DFT-r2SCAN run on Ag4BaLa (space group Pmmm, #47) finished: Ba 5d partial density of states at the Fermi level per eV per Ba atom = 0.94, La 5d partial density of states at the Fermi level per eV per La atom = 1.83, La 4f partial density of states at the Fermi level per eV per La atom = 0.19, Ag 4d partial density of states at the Fermi level per eV per Ag atom = 0.043
DFT-r2SCAN run on AuRuTa (space group I4mm, #107) finished: Ta 5d partial density of states at the Fermi level per eV per Ta atom = 0.032, Ru 4d partial density of states at the Fermi level per eV per Ru atom = 0.19, Au 5d partial density of states at the Fermi level per eV per Au atom = 0.003